First-principles data

* rocksalt RbF, (001) face, 8.6 Å thick layer: HSE06@PBE theoretical smallest direct gap 6.763 eV; vs observed: bulk RbF (Fm-3m): band gap 10.4 eV
* Mg₄P₂Se (P4/mmm, tetragonal), Cl atom occupying a Se lattice site, 1 out of 4: PBE density of states N(E) averaged over approximately E_F ± 0.4 eV 0.348 states/eV per atom